## gas-phase ligand exchange Nb((CH3)3CN)(N(CH3)2)3 + Al(CH3)3 → Nb((CH3)3CN)(N(CH3)2)2(CH3) + Al(N(CH3)2)(CH3)2
ωB97X-D3(BJ) results
Nb-N distance (reacting bond in the first reactant): 2.00 Å
Nb-N Mayer bond order (reacting bond in the first reactant): 0.85
Hirshfeld charge on the Nb in the first reactant: 0.78 e
Al-C distance (reacting bond in the second reactant): 1.96 Å
Al-C Mayer bond order (reacting bond in the second reactant): 1.05
Hirshfeld charge on the Al in the second reactant: 0.59 e

## gaseous Nb(NH2)3, name: triamidoniobium
ωB97X-D3(BJ) results
Nb-N distance (center to ligand): 1.992 Å
smallest N-Nb-N angle: 113 degrees
largest N-Nb-N angle: 128 degrees

## transition state in the aqueous cleavage of the Nb-N bond of NbO(OH)2-NHNbO(OH)2 (a cluster model of the oxidised surface of a nitride of Nb) by water, 3 further explicit waters, in pure water, hydrolysis; at this point: Nb-N breaks
B3LYP-D4/C-PCM results
Nb-N distance (bond to the leaving group): 3.134 Å
magnitude of the imaginary frequency: 57 cm-1

## gaseous Nb(NtBu)H2, name: (tert-butylimido)dihydridoniobium
ωB97X-D3(BJ) results
Nb-N distance: 1.720 Å
Nb-H distance (center to ligand): 1.795 Å
H-Nb-H angle: 118 degrees
H-Nb-N angle: 103 degrees